HgMg5O6 (C2/m, monoclinic) by r2SCAN+D3(BJ)-ATM -> ΔEf -2.47 eV/atom
ZnCa4 (I4/m, tetragonal) by DFT-PBEsol -> ΔEf -0.08 eV/atom
Ag3ZrF7 (Cm) by r2SCAN+D3(BJ)+SOC (remark: doubtful: it includes the strain energy of another functional's geometry) -> ΔEf -2.47 eV/atom
Cu2CaCl4 (P-42m) by DFT-r2SCAN -> ΔEf -1.39 eV/atom
AlRu5 (P-62m, hexagonal) by DFT-HSE06 (remark: doubtful: it includes the strain energy of another functional's geometry) -> ΔEf -0.05 eV/atom
KCd2InTeSe3 (Cm) by r2SCAN+D3(BJ)-ATM -> ΔEf -0.79 eV/atom
SnCuIr2 (Fm-3m, cubic) by PET-OMat-S (machine-learned potential) -> ΔEf -0.01 eV/atom
Pd5Zr (Cmmm, orthorhombic) by AM05 (remark: doubtful: it includes the strain energy of another functional's geometry) -> ΔEf -0.60 eV/atom
Ni2Mo3 (C2/m, monoclinic) by RPA@r2SCAN (remark: doubtful: it includes the strain energy of another functional's geometry) -> ΔEf 0.02 eV/atom
Ti2IrRh (Fm-3m) by rMS-RPBEl -> ΔEf -0.81 eV/atom
CPb3 (P3m1, trigonal) by DFT-r2SCAN -> ΔEf 0.74 eV/atom
Si5C3Ge2 (Imm2) by OFR2 (remark: doubtful: it relaxed to a cell whose proportions differ from the given one's by over 8%) -> ΔEf 0.11 eV/atom